Calculations on amorphous indium scandium oxide (In:Sc = 5:1 in atomic ratio) with interstitial hydrogen (12 sampled electron trap sites, E_F at the CBM) with HSE06 (remark: a learned potential made the glass; not checked against measurements) yield a fraction of sites with stable charge state +1 of 100 %.